DFT results

r2SCAN+rVV10 run on Rh2Te2IBr (Cm) finished: average atomic basin volume of rhodium from Bader analysis = 17.5 Å³, average atomic basin volume of tellurium from Bader analysis = 30.6 Å³, average atomic basin volume of iodine from Bader analysis = 33.8 Å³, average atomic basin volume of bromine from Bader analysis = 29.5 Å³
r²SCAN run on RbNa2LiF4 (Cmcm) finished: average atomic basin volume of rubidium from Bader analysis = 23.3 Å³, average atomic basin volume of sodium from Bader analysis = 8.1 Å³, average atomic basin volume of lithium from Bader analysis = 2.9 Å³, average atomic basin volume of fluorine from Bader analysis = 16.9 Å³